Simulation summary

PBE run on Sc3AlN4 in P-43m finished: theoretical E_gap = 2.43 eV